Crystal & Symmetry & Functional & Result \\
\hline
Nd3ZnO & Cmcm & r²SCAN & bandwidth of hyperbolic dispersion 0.00 eV; C* 9; L* 81; a* (CIE 1976 L*a*b*) -1; CIE b* 9; minimum plasma energy over polarizations 2.60 eV \\
Pr2WC2 & P42/mnm & r²SCAN & bandwidth of hyperbolic dispersion 0.00 eV; C* 4; L* 72.9; a* (CIE 1976 L*a*b*) 3; CIE b* 3; minimum plasma energy over polarizations 1.48 eV \\
hexagonal YZrB$_4$ & P6/mmm, hexagonal & r²SCAN & bandwidth of hyperbolic dispersion 0.00 eV; C* 5; L* 71; a* (CIE 1976 L*a*b*) -4; CIE b* -2.4; minimum plasma energy over polarizations 4.82 eV \\
orthorhombic La$_3$Sn$_4$ & Cmcm, orthorhombic & r²SCAN & bandwidth of hyperbolic dispersion 0.00 eV; C* 3; L* 77; a* (CIE 1976 L*a*b*) 0.00; CIE b* 3; minimum plasma energy over polarizations 1.80 eV \\
trigonal HgBiP & P3m1, trigonal & r²SCAN & bandwidth of hyperbolic dispersion 0.00 eV; C* 2; L* 85; a* (CIE 1976 L*a*b*) -2; CIE b* 0.0; minimum plasma energy over polarizations 4.09 eV \\
Sc4AsTe3 & P63/mmc & r²SCAN+rVV10 & bandwidth of hyperbolic dispersion 0.00 eV; C* 2; L* 62; a* (CIE 1976 L*a*b*) 2; CIE b* 2; minimum plasma energy over polarizations 1.84 eV \\
orthorhombic ZrTi$_3$N & Cmcm, orthorhombic & r²SCAN & bandwidth of hyperbolic dispersion 0.00 eV; C* 3; L* 80; a* (CIE 1976 L*a*b*) 1; CIE b* 3; minimum plasma energy over polarizations 2.07 eV \\
orthorhombic TiMo & Cmmm, orthorhombic & r²SCAN & bandwidth of hyperbolic dispersion 0.00 eV; C* 5; L* 82; a* (CIE 1976 L*a*b*) 0.00; CIE b* 5; minimum plasma energy over polarizations 6.81 eV \\
hexagonal SmCuAl & P-62m, hexagonal & r²SCAN & bandwidth of hyperbolic dispersion 0.00 eV; C* 2; L* 78.5; a* (CIE 1976 L*a*b*) -1; CIE b* 2; minimum plasma energy over polarizations 2.65 eV \\
monoclinic Pd$_5$Ge & C2/m, monoclinic & r²SCAN+rVV10 & bandwidth of hyperbolic dispersion 0.00 eV; C* 6; L* 83; a* (CIE 1976 L*a*b*) 0.00; CIE b* 6; minimum plasma energy over polarizations 3.43 eV \\
trigonal Sc$_3$SbSe$_2$ & P-3m1, trigonal & r²SCAN & bandwidth of hyperbolic dispersion 0.00 eV; C* 8; L* 64; a* (CIE 1976 L*a*b*) 3; CIE b* 7; minimum plasma energy over polarizations 3.30 eV \\
La3SnN & Pm-3m & r²SCAN & bandwidth of hyperbolic dispersion 0.00 eV; C* 3; L* 72; a* (CIE 1976 L*a*b*) -3; CIE b* 1; minimum plasma energy over polarizations 4.13 eV \\
rhombohedral Ti$_3$PtN & R-3c, rhombohedral & r²SCAN+rVV10 & bandwidth of hyperbolic dispersion 0.00 eV; C* 3; L* 75; a* (CIE 1976 L*a*b*) -1; CIE b* 3; minimum plasma energy over polarizations 2.07 eV \\
monoclinic UFeGe & - & r²SCAN & bandwidth of hyperbolic dispersion 0.00 eV; C* 4; L* 77; a* (CIE 1976 L*a*b*) 0.00; CIE b* 4; minimum plasma energy over polarizations 0.78 eV \\
A15 Zr3Au & Pm-3n & r²SCAN & bandwidth of hyperbolic dispersion 0.00 eV; C* 7; L* 86; a* (CIE 1976 L*a*b*) -1; CIE b* 7; minimum plasma energy over polarizations 3.74 eV \\
orthorhombic Cu$_5$Ge$_2$ & Cmcm, orthorhombic & r²SCAN & bandwidth of hyperbolic dispersion 0.00 eV; C* 12; L* 85.9; a* (CIE 1976 L*a*b*) 7; CIE b* 10; minimum plasma energy over polarizations 5.98 eV \\
monoclinic La$_2$Rh$_2$Sn & C2/c, monoclinic & r²SCAN & bandwidth of hyperbolic dispersion 0.00 eV; C* 1; L* 76; a* (CIE 1976 L*a*b*) 1; CIE b* 0.0; minimum plasma energy over polarizations 2.37 eV \\
CoTi6N4 & Cmcm & r²SCAN+rVV10 & bandwidth of hyperbolic dispersion 0.00 eV; C* 3; L* 76; a* (CIE 1976 L*a*b*) 1; CIE b* 2; minimum plasma energy over polarizations 2.51 eV \\
trigonal Hf$_4$Al$_2$CN & P-3m1, trigonal & r²SCAN & bandwidth of hyperbolic dispersion 0.00 eV; C* 3; L* 73; a* (CIE 1976 L*a*b*) 1; CIE b* -3; minimum plasma energy over polarizations 3.63 eV \\
orthorhombic Pt$_3$Pb$_2$Te$_2$ & Pmmn, orthorhombic & r²SCAN & bandwidth of hyperbolic dispersion 0.00 eV; C* 3.6; L* 72; a* (CIE 1976 L*a*b*) 4; CIE b* 1; minimum plasma energy over polarizations 2.02 eV \\
monoclinic Zr$_8$C$_3$N$_2$ & C2/m, monoclinic & r²SCAN & bandwidth of hyperbolic dispersion 0.00 eV; C* 9; L* 75; a* (CIE 1976 L*a*b*) 1; CIE b* 9; minimum plasma energy over polarizations 2.02 eV \\
Tm6Ni2Ge & Immm & r²SCAN & bandwidth of hyperbolic dispersion 0.00 eV; C* 3; L* 78; a* (CIE 1976 L*a*b*) 1; CIE b* 3; minimum plasma energy over polarizations 1.68 eV \\
monoclinic Cu$_3$SbTe$_4$ & C2/m, monoclinic & r²SCAN+rVV10 & bandwidth of hyperbolic dispersion 0.00 eV; C* 3; L* 84; a* (CIE 1976 L*a*b*) 0.00; CIE b* 3; minimum plasma energy over polarizations 3.70 eV \\
tetragonal MgTiIn$_2$ & P4/mmm, tetragonal & r²SCAN+rVV10 & bandwidth of hyperbolic dispersion 0.07 eV; C* 3; L* 78; a* (CIE 1976 L*a*b*) -3; CIE b* -1; minimum plasma energy over polarizations 2.42 eV \\
cubic NiInSb & F-43m, cubic & r²SCAN+rVV10 & bandwidth of hyperbolic dispersion 0.00 eV; C* 8; L* 84; a* (CIE 1976 L*a*b*) -2; CIE b* 8; minimum plasma energy over polarizations 5.10 eV \\
rhombohedral Ca$_2$Rh$_3$Ga & R-3m, rhombohedral & r²SCAN & bandwidth of hyperbolic dispersion 0.00 eV; C* 6; L* 83.7; a* (CIE 1976 L*a*b*) -3; CIE b* 5; minimum plasma energy over polarizations 3.69 eV \\
YHfNi & P4/nmm & r²SCAN+rVV10 & bandwidth of hyperbolic dispersion 0.00 eV; C* 3; L* 74; a* (CIE 1976 L*a*b*) 3; CIE b* 0.0; minimum plasma energy over polarizations 3.02 eV \\
TiVS3 & P21/m & r²SCAN & bandwidth of hyperbolic dispersion 0.00 eV; C* 7; L* 59; a* (CIE 1976 L*a*b*) 5; CIE b* -4; total solar absorptance of a smooth, flat surface 64 % \\
orthorhombic CaMg$_4$Ir & Cmcm, orthorhombic & r²SCAN & bandwidth of hyperbolic dispersion 0.00 eV; C* 5; L* 86; a* (CIE 1976 L*a*b*) 2; CIE b* 4; minimum plasma energy over polarizations 3.64 eV \\
rhombohedral Y$_2$Fe$_2$Ni$_{15}$ & R-3m, rhombohedral & r²SCAN & bandwidth of hyperbolic dispersion 0.00 eV; C* 1; L* 83; a* (CIE 1976 L*a*b*) -1; CIE b* 0.0; minimum plasma energy over polarizations 3.26 eV \\
Th5Rh2 & C2/c & r²SCAN & bandwidth of hyperbolic dispersion 0.00 eV; C* 5; L* 85.5; a* (CIE 1976 L*a*b*) 0.00; CIE b* 5; minimum plasma energy over polarizations 2.57 eV \\
Nb3Mo2Ru & P-3m1 & r²SCAN & bandwidth of hyperbolic dispersion 0.00 eV; C* 4; L* 83.8; a* (CIE 1976 L*a*b*) 0.00; CIE b* 4; minimum plasma energy over polarizations 5.95 eV \\